Simulation summary

LiRu2Tl [#139] by GGA-PBEsol -> net spin moment 0.34 μB/atom